Task: estimate the DFT-r2SCAN result for Cr3SiTe3 in P63/m.
Answer: magnetic moment 0.00 μB/atom

Task: estimate the DFT-r2SCAN result for Na2 Ni1 O4 Zn1 in No. 10 (remark: the magnetic order is undecided).
Answer: magnetic moment 0.01 μB/atom

Q: What does DFT-r2SCAN give for Mg3Ni20B6 in Fm-3m?
A: The magnetic moment is 0.00 μB/atom.

Q: What does DFT-r2SCAN give for Fe2NiPd in Pmma?
A: The magnetic moment is 1.70 μB/atom.